First-principles data

rev-vdW-DF2 run on Co(CH₂CHCH) on the Co/Si-terminated (110) surface of CoSi₂ (remark: some starts fell apart, so it may be short-lived) finished: shortest adsorbate-to-substrate Co–Si bond distance = 2.27 Å, shortest Co-Co bond length at the adsorbate/surface interface = 2.54 Å, shortest adsorbate-to-substrate C–Si bond distance = 1.87 Å, shortest adsorbate-to-substrate C–Co bond distance = 2.22 Å, longest intra-adsorbate Co-C bond length = 2.13 Å, longest intra-adsorbate C-H bond length = 1.12 Å